First-principles data

L12 Al3Sc(111) / one sheet of graphene / L12 Al3Sc(111) junction, listed from the bottom up, matched at 3:16:3 surface cells, strained by up to 0.9%, each crystal's close-packed rows turned from the last one's by 30° then 30°, the two leads aligned, taking the sheet's zigzag rows | r²SCAN+rVV10 (remark: an idealized interface) | net Bader charge on the lower Al3Sc per unit interface area 0.3 e/nm² | net Bader charge per area of the graphene -0.6 e/nm² | net areal Bader charge of the upper Al3Sc layer 0.3 e/nm²
L12 Al3Sc(111) / 4 atomic planes of W2N (fcc metal with ordered N in half of its octahedral holes)(001) / L12 Al3Sc(111) junction, listed from the bottom up, matched at 3:5:3 surface cells, strained by up to 3.1%, close-packed rows parallel, the two leads twinned | r²SCAN (remark: an idealized interface) | net Bader charge on the lower Al3Sc per unit interface area 5.7 e/nm² | W2N net Bader charge per unit interface area -11.4 e/nm² | net areal Bader charge of the upper Al3Sc layer 5.7 e/nm²